[an optimally tuned hybrid with spin-orbit coupling] TiGe2O6 (P42/mnm, #136): calculated E_gap = 3.8 eV
[HSE06] Sr3W2O9 (C2/c): calculated E_gap = 4.5 eV
[r2SCAN] Pd2Sn (Pnma, #62): calculated E_gap = 0.0 eV [experimental value: band gap = 0 eV (C37, a metal, no gap)]
[HSE06] TlZnBO3 (P-1, #2): calculated E_gap = 3.8 eV
[HSE06] PbB2O4 (P21/c, #14): calculated E_gap = 4.9 eV
[HSE06] TlCaPb2SnV3O12 (P-1, #2): calculated E_gap = 3.8 eV
[r2SCAN] MgVPt6 (Fm-3m): calculated E_gap = 0.0 eV
[r²SCAN+U] Co2O3 (Pbcn, #60): calculated E_gap = 2.3 eV [experimental value: Co2O3 (phase not stated): band gap = 1.8 eV (approximate value)]
[r²SCANh] Mg32CrV7O40 (P2/m, #10): calculated E_gap = 2.4 eV
[HSE06] Mn3Po(SeO3)8 (P-1, #2): calculated E_gap = 2.5 eV
[r2SCAN] Ba2AlTaO6 (R-3m, #166): calculated E_gap = 4.0 eV
[HSE06] ErCuO2 (P63/mmc, #194) (remark: 4f levels left out): calculated E_gap = 4.0 eV